1. monoclinic K3PuO4(OH)2·2H2O [P21/c]: r2SCAN+U formation energy per atom -1.7 eV atom⁻¹
2. monoclinic Zn11PtY [C2/m]: r2SCAN meta-GGA formation energy per atom -0.3 eV atom⁻¹
3. monoclinic Cu2AgF4 [C2/c]: r2SCAN+U formation energy per atom -1.5 eV atom⁻¹
4. tetragonal In2Sr3F12 [P4/mbm]: r2SCAN meta-GGA formation energy per atom -3.6 eV atom⁻¹
5. orthorhombic Ni6Zr3P5 [Pmmn]: r2SCAN meta-GGA formation energy per atom -1.0 eV atom⁻¹
6. monoclinic NaKCsCl3 [P21/m]: r2SCAN+rVV10 formation energy per atom -2.2 eV atom⁻¹
7. monoclinic Gd2O6S [C2/c]: r2SCAN meta-GGA formation energy per atom -2.9 eV atom⁻¹
8. orthorhombic AlRhNiY2 [Imm2]: r2SCAN meta-GGA formation energy per atom -0.7 eV atom⁻¹
9. tetragonal In3AuPt12 [P4/mmm]: r2SCAN meta-GGA formation energy per atom -0.3 eV atom⁻¹
10. hexagonal In3PdCa2 [P63/mmc]: r2SCAN meta-GGA formation energy per atom -0.6 eV atom⁻¹
11. Cs2PdI2Br4 [I4/mmm]: r2SCAN+rVV10 formation energy per atom -1.1 eV atom⁻¹
12. triclinic C10H14CuN2O7S2 [P-1]: r2SCAN+rVV10 formation energy per atom -0.5 eV atom⁻¹
13. NbPt [P4/mmm]: r2SCAN meta-GGA formation energy per atom -0.7 eV atom⁻¹
14. monoclinic PdMg2Sr2 [C2/c]: r2SCAN meta-GGA formation energy per atom -0.3 eV atom⁻¹
15. orthorhombic PdCu2Si [Cmcm]: r2SCAN meta-GGA formation energy per atom -0.2 eV atom⁻¹
16. cubic Pa3BiRb4O12 [Im-3m]: r2SCAN meta-GGA formation energy per atom -2.8 eV atom⁻¹
17. hexagonal Zn3Rh2Sr [P6/mmm]: r2SCAN meta-GGA formation energy per atom -0.5 eV atom⁻¹
18. triclinic Hf7SrO15 [P-1]: r2SCAN meta-GGA formation energy per atom -3.7 eV atom⁻¹
19. monoclinic Au5Si2Te7 [C2]: r2SCAN+rVV10 formation energy per atom 0.0 eV atom⁻¹
20. monoclinic N4H4O4 [P21/c]: r2SCAN+rVV10 formation energy per atom -0.3 eV atom⁻¹ [measured: formation enthalpy -150.6 kJ/mol (solid)]
21. orthorhombic Ga2NiLa5 [Pbam]: r2SCAN meta-GGA formation energy per atom -0.4 eV atom⁻¹
22. Ho8CoGa3 [P63mc]: r2SCAN meta-GGA formation energy per atom -0.5 eV atom⁻¹
23. CuNi(SO4)2 [P21/c]: r2SCAN+U formation energy per atom -1.4 eV atom⁻¹
24. monoclinic SnTlKSe2 [C2/m]: r2SCAN+rVV10 formation energy per atom -0.7 eV atom⁻¹
25. Y5Ga2Ge2 [Cmce]: r2SCAN meta-GGA formation energy per atom -0.8 eV atom⁻¹
26. NbRhPt2 [P4/mmm]: r2SCAN meta-GGA formation energy per atom -0.7 eV atom⁻¹
27. orthorhombic copper silver sulfide [Fddd]: r2SCAN meta-GGA formation energy per atom -0.1 eV atom⁻¹
28. monoclinic La6P3SeS2 [C2/m]: r2SCAN+rVV10 formation energy per atom -2.2 eV atom⁻¹
29. tetragonal Au4Ta3 [I4/mmm]: r2SCAN meta-GGA formation energy per atom -0.1 eV atom⁻¹
30. tetragonal GaZn3Th [I4mm]: r2SCAN meta-GGA formation energy per atom -0.4 eV atom⁻¹
31. WC-type ZrS [P-6m2]: r2SCAN meta-GGA formation energy per atom -1.9 eV atom⁻¹
32. monoclinic PuAgKCl5 [C2/c]: r2SCAN+U formation energy per atom -1.9 eV atom⁻¹